{"compound": "LuPdGa2", "space_group": "No. 65", "method": "PET-OMAD-S (machine-learned potential)", "remark": "doubtful: it relaxed to a cell whose proportions differ from the given one's by over 8%", "volume [Å³/atom]": 18.1}